We ran r²SCAN on cubic NbO3Sr (remark: doubtful) and found that its mean density of states in a window of roughly ±0.2 eV centred on EF is 0.236 states/eV per atom.

When LaMnSi2 (lanthanum manganese silicide) (P4/mmm, tetragonal) is calculated with LAK, the mean density of states in a window of roughly ±0.2 eV centred on EF is 0.659 states/eV per atom and the mean carrier speed at the Fermi energy is 2.804 10⁵ m/s.

We ran GGA-PBE on Hf2Zr3N5 (R-3m) and found that its mean density of states in a window of roughly ±0.2 eV centred on EF is 0.338 states/eV per atom.

When the Ru-Fe compound RuFe4 (Fmmm, orthorhombic) (+1.8% shear strain between [001] and [100]) is calculated with GGA-PBEsol, the mean density of states in a window of roughly ±0.2 eV centred on EF is 0.975 states/eV per atom, the spin polarization ratio near the Fermi energy is 14.18 %, the largest local spin magnetic moment μ_spin is 2.362 Bohr magnetons, the E_strain is 1.656 meV/atom and the shear stress σs is 2.528 GPa.